Simulation summary

clean NiAl(110) surface, ordered monolayer of the phosphonic acid C11H23O3P (R-PO(OH)2 → RPO3H* + ½ H2, R = undec-10-enyl), 2-molecule cell, 3.46 molecules/nm² by optB88-vdW on rev-vdW-DF2 geometries (remark: not checked against measurements) => reaction energy per molecule (from the uncoated surface and the gas, negative if favourable) -3.55 eV
Ir(111) (clean surface), ordered monolayer of the thiol C11H25NS (R-SH → RS* + ½ H2, R = 11-aminoundecyl), 1-molecule cell, 5.24 molecules/nm² by r2SCAN+rVV10 on rev-vdW-DF2 geometries (remark: not checked against measurements; a thicker slab probably binds a little more strongly) => reaction energy per molecule (from the uncoated surface and the gas, negative if favourable) -2.65 eV